When orthorhombic Au3AgCu4Sn4 (space group Amm2, orthorhombic) is calculated with SevenNet-l3i5 (machine-learned potential) (remark: without LO-TO splitting), the highest-frequency Γ mode without LO–TO splitting is 179 cm⁻¹.